Simulation summary

formula & space group & theory & remark & energy of mixing from Pb and Al in the Fm-3m structure [meV/atom] \\
\hline
AlPb & P4/mmm & GGA-PBEsol & doubtful: the cell and its end members may not have kept one structure & 265.9 \\
Al3Pb & Pm-3m & rSCAN & doubtful: the cell and its end members may not have kept one structure & 376.8 \\
AlPb$_{3}$ & Pm-3m & GGA-PBEsol & doubtful: the cell and its end members may not have kept one structure & 176.6 \\